intermetallic Nb2Ru (P-3m1) was studied in r²SCAN, where its closest Nb–Ru contact distance equals 2.74 Å and its dNN(Nb–Nb) equals 2.76 Å.